Calculated properties

According to r2SCAN+rVV10, La4As3Se (space group I4/mmm, tetragonal) has a formation energy of -1.99 eV/atom.
According to r²SCAN, Am3SbO3 (space group C2/m) has a computed band gap of 0.00 eV.
According to r²SCAN, Ba3ZnAl4 (space group Pmmn) has a nearest neighbours (Zn–Al) of 2.63 Å and a nearest neighbours (Ba–Zn) of 3.25 Å.
According to r²SCAN, Sc3MgPt4 (space group P4/mmm, tetragonal) has a states at Fermi level with spin-orbit coupling of 0.47 per eV per atom and a cohesive energy with spin-orbit coupling of 5.48 eV/atom.
According to r²SCAN, KRh2P2 (space group I4/mmm, tetragonal) has a mean interband ε2 from 800 to 2500 nm of 7.7.
At the r2SCAN+U+rVV10 shifted to the HSE06 gap level, CsPbMnCl6 (space group P1, triclinic) shows a refractive index at long wavelengths of 1.94, an electronic permittivity of 3.77, a refractive index at 589 nm of 2.04, a birefringence at long wavelengths of 0.194, a birefringence at 589 nm of 0.404 and an onset of direct absorption at 1 per μm of 1.99 eV.
At the r²SCAN level, Ti4Co3Rh (space group R-3m, rhombohedral) shows a computed band gap of 0.00 eV.
At the r²SCAN level, Sc2SiSb (space group Cmcm) shows a mean interband ε2 from 800 to 2500 nm of 23.
According to r2SCAN+rVV10, SrSb2F12 (space group P-1, triclinic) has a mean Bader basin volume (Sr) of 16.5 Å³, a mean Bader basin volume (Sb) of 8.2 Å³ and a mean Bader basin volume (F) of 13.6 Å³.
According to HSE, RbGdTe2O8 (space group C2/c, monoclinic) has a computed least direct gap of 3.89 eV and a computed band gap with spin-orbit coupling of 3.89 eV.
According to r2SCAN+U, Ba2MnIrO6 (space group Fm-3m, cubic) has an electrons per atom (filled shells, Ba 5p) of 5.9, a band centre from the valence band top (filled shells, Ba 5p) of -11.60 eV, an electrons per atom (filled shells, Mn 3d) of 5.1, a band centre from the valence band top (filled shells, Mn 3d) of -2.86 eV, an electrons per atom (filled shells, Ir 5d) of 6.1 and a band centre from the valence band top (filled shells, Ir 5d) of -5.52 eV.
According to r²SCAN, Ba6Mn5OS15 (space group C2221) has an electrons per atom (filled shells, Ba 5p) of 6.0, a band centre from the valence band top (filled shells, Ba 5p) of -12.37 eV, an electrons per atom (filled shells, Mn 3d) of 5.3, a band centre from the valence band top (filled shells, Mn 3d) of -3.40 eV, an electrons per atom (filled shells, O 2p) of 5.0 and a band centre from the valence band top (filled shells, O 2p) of -3.42 eV.